Computed values

Crystal; Symmetry; Method; Theoretical lowest direct bandgap [eV]
YSc3O6; R-3, no. 148; PBEsol0+SOC; 6.659